Calculated properties

Calculations on the zinc-blende AgI(100)/tetragonal HgCdTe2(001) [zincblende (100)] heterointerface with r²SCAN+rVV10 with dielectric-dependent hybrid r²SCAN band edges (remark: not checked against measurements) yield a valence offset (film less substrate) of -0.64 eV and a conduction offset (film less substrate) of 1.82 eV.
Calculations on the hexagonal NbSe2(0001)/cubic TaIr3(111) interface with r²SCAN+rVV10 yield a work of separation of 1.97 J/m², a shortest distance across of 2.51 Å and a contact potential of 0.46 eV.
Calculations on the monoclinic As2S3(010)/antiferroelectric PbZrO3(100) interface with r²SCAN+rVV10 yield a work of separation of 0.47 J/m², a shortest distance across of 1.83 Å and an interface dipole of 0.97 eV.
With r²SCAN+rVV10 with HSE06 band edges, we obtain for I-42d ZnGeP2(110) on Pca21 ZrO2(110) a valence offset (film less substrate) of 3.33 eV and a conduction offset (film less substrate) of -0.31 eV.
With r²SCAN+rVV10 with HSE06 band edges, we obtain for CuPd(110) deposited on YVO4(110) (zircon structure) an electron barrier of 0.48 eV.
With r²SCAN+rVV10 with HSE06 band edges, we obtain for the trigonal CaMg2Sb2(0001)/orthorhombic BaCl2(001) heterointerface a valence offset (film less substrate) of 4.51 eV and a conduction offset (film less substrate) of -0.56 eV.
Calculations on crystalline HfZrC2 on amorphous Al2O3 with 4.5 O/nm² between them with r²SCAN with HSE06 band edges (remark: a learned potential made the glass; doubtful) yield a hole barrier of 4.465 eV.
With r²SCAN+rVV10 with HSE06 band edges, we obtain for a monoclinic TaSb2(20-1)/chalcopyrite AgGaTe2(110) Schottky contact (remark: this method failed a lab check: a barrier's change between two metals on one substrate) an electron barrier of 0.61 eV and a hole barrier of 0.45 eV.
With DFT (r2SCAN), we obtain for amorphous Si0.9Zr0.1O2 on monolayer WS2 (remark: a learned potential made the glass; this method failed its lab check) an insulator density of 2.468 g/cm³ and an insulator's optical permittivity of 2.275.
With r²SCAN with HSE06 band edges, we obtain for a Na/3C-SiC(100) Schottky junction (remark: this method failed its lab check) an electron barrier of 0.82 eV and a hole barrier of 1.40 eV.
Calculations on an IrRh/a-HfO2 gate stack with DFT (r2SCAN) (remark: a learned potential made the glass; this method failed a lab check: effective work function on HfO₂) yield an effective work function of 4.820 eV.
With r²SCAN+rVV10 with HSE06 band edges, we obtain for a hexagonal Zn(0001)/cubic HfO2(111) Schottky contact (remark: this method failed a lab check: a barrier's change between two metals on one substrate) an electron barrier of 1.42 eV and a hole barrier of 4.01 eV.
With r²SCAN+rVV10, we obtain for the tetragonal Bi2O2Se(103)/cubic ZnS(110) interface a work of separation of 0.61 J/m², a shortest distance across of 1.97 Å and an interface dipole of -0.70 eV.
Calculations on a WIr/O-terminated diamond(100) Schottky junction with r²SCAN with HSE06 band edges (remark: this method failed its lab check) yield an electron barrier of 3.57 eV and a hole barrier of 1.72 eV.
With r²SCAN with HSE06 band edges, we obtain for a LaZn5/AlGaN2(000-1) Schottky junction (remark: this method failed its lab check) an electron barrier of 1.79 eV and a hole barrier of 2.40 eV.
Calculations on a hexagonal SrAg5(10-10)/monoclinic SrGa4O7(100) Schottky contact with r²SCAN+rVV10 with HSE06 band edges (remark: this method failed a lab check: a barrier's change between two metals on one substrate) yield an electron barrier of 0.99 eV and a hole barrier of 3.38 eV.
With r²SCAN+rVV10, we obtain for CuPd(110) on HfO2(100) (polar orthorhombic hafnia structure) (remark: this method failed a lab check: a work of adhesion's change between two substrates) a work of separation of 1.28 J/m², a work of adhesion (at most twice the metal's surface energy) of 1.28 J/m² and a contact angle of 110 degrees.
Calculations on C2/m Ta2Te3(20-1) on Fm-3m YN(100) with r²SCAN+rVV10 yield a shortest distance across of 3.16 Å and an interface dipole of 1.19 eV.
Calculations on the cubic BaMoO3(110)/trigonal BeF2(10-11) interface with r²SCAN+rVV10 yield a shortest distance across of 1.52 Å and an interface dipole of -0.84 eV.
Calculations on silver containing dissolved sodium with DFT (r2SCAN) yield a slope of the stacking-fault energy of -0.945 mJ/m² per at.%, a stacking-fault energy of the pure metal of 18.212 mJ/m² and a volume added per dissolved atom of 3.806 Å³.
Calculations on the monoclinic SrSiO3(10-1)/cubic ZrO2(111) heterointerface with r²SCAN+rVV10 with HSE06 band edges yield a valence offset (film less substrate) of -1.23 eV and a conduction offset (film less substrate) of 0.23 eV.
Calculations on R-3c AlF3(0001) on P63/mmc MoTe2(0001) with r²SCAN+rVV10 yield a work of separation of 0.18 J/m², a shortest distance across of 3.19 Å and an interface dipole of 0.08 eV.
Calculations on a Rh3W/a-HfO2 gate stack with r²SCAN with HSE06 band edges (remark: a learned potential made the glass; doubtful) yield a hole barrier of 3.428 eV.
With a dielectric-dependent hybrid + SOC, we obtain for β-Ga1.5Al0.5O3/β-Ga0.75Al1.25O3, strained to β-Ga0.75Al1.25O3 (010) an electron barrier from the first layer into the second of 0.875 eV, a theoretical first layer's gap of 5.708 eV and a theoretical second layer's gap of 6.737 eV.
With r²SCAN with HSE06 band edges, we obtain for a ScSi/Si(111) Schottky junction (remark: this method failed its lab check) an electron barrier of 0.40 eV and a hole barrier of 0.72 eV.
With r²SCAN+rVV10, we obtain for the tetragonal AgInS2(110)/tetragonal ZnSiAs2(110) heterointerface (remark: not checked against measurements) a valence offset (film less substrate) of -0.62 eV and a conduction offset (film less substrate) of -1.16 eV.
Calculations on a-Ge0.9Al0.1O1.95 on an InAs substrate with r²SCAN with hybrid band edges (remark: a learned potential made the glass; this method failed its lab check) yield an electron barrier of 2.31 eV and a hole barrier of 4.208 eV.
Calculations on TiN(001) on Hf-ended SrHfO3(101) (orthorhombic perovskite structure) with r²SCAN+rVV10 (remark: this method failed a lab check: a work of adhesion's change between two substrates) yield a work of separation of 2.52 J/m² and a work of adhesion (at most twice the metal's surface energy) of 2.52 J/m².
With DFT (r2SCAN), we obtain for a V3B2/ZnTe(001) Schottky junction an interface energy of 2.02 J/m².
With r²SCAN+rVV10 with HSE06 band edges, we obtain for a tetragonal Ta5Si3(110)/tetragonal TeO2(110) Schottky contact (remark: this method failed a lab check: a barrier's change between two metals on one substrate) an electron barrier of 2.12 eV and a hole barrier of 2.01 eV.
Calculations on Si0.9375Ge0.03125Sn0.03125/Ge0.25Si0.75, strained to Ge0.25Si0.75 (110) with HSE06 + SOC yield an electron barrier from the first layer into the second of 0.083 eV, a hole barrier from the first layer into the second of -0.073 eV, a theoretical first layer's gap of 1.025 eV and a theoretical second layer's gap of 1.035 eV.
Calculations on the hexagonal Dy(0001)/orthorhombic GdScO3(110) interface with r²SCAN+rVV10 (remark: this method failed a lab check: work of separation) yield a work of separation of 2.19 J/m².